Experiment gives MnFeCrO4 (spinel, Fd-3m) a saturation moment per atom of 0.0357 μB (4 K). When orthorhombic MnFeCrO4 (Imma) is calculated with r2SCAN+U, the magnetic moment is 0.43 μ_B/atom.
When hexagonal Te2Se (P6_3mc) is calculated with rev-vdW-DF2, the magnetic moment is 0.00 μ_B/atom.
We ran DFT-LDA on cubic Cu7Se4 (P-43m) and found that its magnetic moment is 0.00 μ_B/atom.
When rhombohedral Ti3Pt2C2 (R-3m) is calculated with DFT (r2SCAN), the magnetic moment is 0.00 μ_B/atom.
We ran hybrid DFT (HSE06) on trigonal BaCu2SnS4 (P3_121) and found that its magnetic moment is 0.00 μ_B/atom.
When Cs2RbLuH6 (Amm2) is calculated with DFT (r2SCAN), the magnetic moment is 0.00 μ_B/atom.
We ran DFT (r2SCAN) on monoclinic ScZrW2MoC5 (Pm) and found that its magnetic moment is 0.00 μ_B/atom.
We ran DFT (r2SCAN) on monoclinic Ti8MoC6Sb2 (Cm) and found that its magnetic moment is 0.00 μ_B/atom.
We ran DFT (r2SCAN) on HfAl2Si (I-4m2) and found that its magnetic moment is 0.00 μ_B/atom.
We ran DFT (r2SCAN) on trigonal Ba6Ru3O14 (P3) and found that its magnetic moment is 0.00 μ_B/atom.
When trigonal Pt17Te31 (P3m1) is calculated with r2SCAN+rVV10, the magnetic moment is 0.00 μ_B/atom.
Measurements on NdMo2Fe10 (ThMn12 type, I4/mmm) find a saturation moment per atom of 0.969 μB (293 K). We ran DFT (r2SCAN) on orthorhombic NdMo2Fe10 (Immm) (remark: 4f moments left out) and found that its magnetic moment is 1.80 μ_B/atom.